## a-In–Ga–Zn–O with cation ratio In:Ga:Zn = 2:1:2, In atom (bonded to 6 O; 3.20 Å from the defect) at an O vacancy holding one H (charge +1; as H on metal; the missing O was bonded to 2 Ga and 1 Zn; nearest metals Ga at 1.8 Å, Zn at 2.1 Å, Ga at 2.3 Å, Zn at 2.9 Å and In at 3.2 Å)
HSE06 on r2SCAN geometries results
remark: such values missed their lab check, which had only other elements; a learned potential made the glass
quadrupole coupling C_Q of ¹¹⁵In: -283 MHz

## gas-phase fragmentation of the NbOCl3⁻ anion to NbOCl2⁻ and atomic chlorine
ωB97M-V//ωB97X-D3(BJ) results
remark: not checked against measurements; a ground state's spin is unsure
dissociation energy at 0 K: 4.57 eV

## amorphous SiO2 surface bearing 4.1 OH groups per nm², reaction O-H* + CoCp2 → O-Co(C5H5)* + CpH (CoCp2 = bis(cyclopentadienyl)cobalt), in-plane cell area 1.45 nm², pressure of the gas 10 Pa
transition-state theory on optB88-vdW//r2SCAN+rVV10 results
remark: not checked against measurements; its electronic state is in doubt; one patch of a glass that a learned potential made; other bonds change too; the slab has a lower form
Arrhenius activation energy of desorption of the gaseous product (250 °C): 1.43 eV
log10 of the rate constant of desorption of the gaseous product in s⁻¹ (250 °C): 4.9

## HfZrO4 (Cmmm), interstitial As
r2SCAN with HSE06 band edges results
remark: a lower state may be missing; such peaks were too low in GaN
emission peak if radiative (hole capture at charge -1): 1.90 eV